- Ti$_4$C$_2$Se (Cmcm): r²SCAN Ti 3d electron count per atom (filled states) 2.9, occupied Ti 3d band centre relative to E$_F$ -2.66 eV, C 2p electron count per atom (filled states) 3.4, occupied C 2p band centre relative to E$_F$ -3.61 eV, Se 4p electron count per atom (filled states) 4.5, occupied Se 4p band centre relative to E$_F$ -5.85 eV
- Rb$_2$HgZn$_2$Br$_6$ (P-1): r2SCAN+rVV10 Rb 4p electron count per atom (filled states) 6.0, mean energy of the filled rubidium 4p states measured from the valence band edge -9.85 eV, Hg 5d electron count per atom (filled states) 10, mean energy of the filled mercury 5d states measured from the valence band edge -4.29 eV, Zn 3d electron count per atom (filled states) 10, mean energy of the filled zinc 3d states measured from the valence band edge -6.11 eV
- Ba$_3$AsP (P2$_1$/c): r2SCAN+rVV10 P 3p electron count per atom (filled states) 4.9, mean energy of the filled phosphorus 3p states measured from the valence band edge -1.50 eV
- Y$_2$IrSi$_2$ (C2/m): r²SCAN Y 4d electron count per atom (filled states) 2.2, occupied Y 4d band centre relative to E$_F$ -2.45 eV, Ir 5d electron count per atom (filled states) 8.1, occupied Ir 5d band centre relative to E$_F$ -3.44 eV, Si 3p electron count per atom (filled states) 2.9, occupied Si 3p band centre relative to E$_F$ -3.34 eV
- NiSnAs (Pmn2$_1$): r²SCAN As 4s electron count per atom (filled states) 1.7, occupied As 4s band centre relative to E$_F$ -11.04 eV, As 4p electron count per atom (filled states) 3.6, occupied As 4p band centre relative to E$_F$ -3.39 eV
- C6H15AgF6N3P (P-1): r2SCAN+rVV10 Ag 4d electron count per atom (filled states) 9.9, mean energy of the filled silver 4d states measured from the valence band edge -2.07 eV, C 2p electron count per atom (filled states) 2.9, mean energy of the filled carbon 2p states measured from the valence band edge -5.50 eV, P 3p electron count per atom (filled states) 0.8, mean energy of the filled phosphorus 3p states measured from the valence band edge -9.35 eV
- MgSO4 (Pmn21): r²SCAN S 3p electron count per atom (filled states) 1.2, mean energy of the filled sulfur 3p states measured from the valence band edge -6.31 eV, O 2p electron count per atom (filled states) 5.0, mean energy of the filled oxygen 2p states measured from the valence band edge -3.04 eV
- RhIr$_2$O$_6$ (P321): r²SCAN Rh 4d electron count per atom (filled states) 7.1, occupied Rh 4d band centre relative to E$_F$ -3.22 eV, Ir 5d electron count per atom (filled states) 6.7, occupied Ir 5d band centre relative to E$_F$ -3.78 eV, O 2p electron count per atom (filled states) 4.8, occupied O 2p band centre relative to E$_F$ -5.10 eV